Calculations on the RbBi<sub>2</sub>Br<sub>7</sub> (100) surface (P-1) (14.7 Å film) with PBEsol yield a surface energy of 0.18 J/m2.

With r2SCAN, we obtain for the Nb<sub>5</sub>W<sub>4</sub>Al (101) surface (P4/mmm) (6.4 Å film) a surface energy of 3.22 J/m2.

With HSE06, we obtain for the (100) surface of TaNb8 (I4/mmm) (14.7 Å film) (remark: doubtful: it includes the strain energy of another functional's geometry) a surface energy of 2.38 J/m2.

With PET-OMat-S (machine-learned potential), we obtain for the ScGeTe (100) surface (P4/nmm) (9.6 Å film) a surface energy of 0.86 J/m2.

Calculations on the NbWMo<sub>4</sub> (100) surface (Cmm2) (4.7 Å film) with mBEEF (remark: doubtful: it includes the strain energy of another functional's geometry) yield a surface energy of 3.32 J/m2.

Calculations on the PtAg<sub>2</sub>Cu<sub>4</sub> (11-20) surface (R3m) (6.8 Å film) with MACE-MPA-0 (machine-learned potential) yield a surface energy of 1.21 J/m2.

With PBEsol, we obtain for the Ba<sub>3</sub>LaO<sub>4</sub> (010) surface (C2/m) (9.4 Å film) a surface energy of 0.86 J/m2.

With MS-PBEl, we obtain for the Au<sub>3</sub>Ag<sub>3</sub>Al<sub>2</sub> (10-10) surface (P-62m) (6.3 Å film) (remark: doubtful: it includes the strain energy of another functional's geometry) a surface energy of 1.12 J/m2.

Calculations on the NiCuZnAl (110) surface (F-43m) (4.1 Å film) with LDA (remark: doubtful: it includes the strain energy of another functional's geometry) yield a surface energy of 1.98 J/m2.

With LDA, we obtain for the TiFeCuAl (110) surface (F-43m) (4.1 Å film) (remark: doubtful: it includes the strain energy of another functional's geometry) a surface energy of 2.14 J/m2.

With r2SCAN, we obtain for the (100) surface of SrPt2GaAl (I-4m2) (8.4 Å film) a surface energy of 1.12 J/m2.

With HSE06, we obtain for the AuGa (110) surface (Pnma) (6.2 Å film) (remark: doubtful: it includes the strain energy of another functional's geometry) a surface energy of 0.81 J/m2.

With SOGGA, we obtain for the CdZn<sub>4</sub>S<sub>5</sub> (010) surface (Imm2) (9.6 Å film) (remark: doubtful: it includes the strain energy of another functional's geometry) a surface energy of 0.49 J/m2.

Calculations on the (100) surface plane of tetragonal Ag2CuSnSe4 (I-42m) (t_film = 5.7 Å) with PBEsol yield a surface energy of 0.56 J/m2.

With optB88-vdW, we obtain for the (001) surface of Y2Al (Pnma) (4.7 Å film) (remark: doubtful: it includes the strain energy of another functional's geometry) a surface energy of 1.36 J/m2.

Calculations on the SrAu<sub>6</sub>Si (10-10) surface (R-3m) (7.7 Å film) with HSE06 (remark: doubtful: it includes the strain energy of another functional's geometry) yield a surface energy of 0.49 J/m2.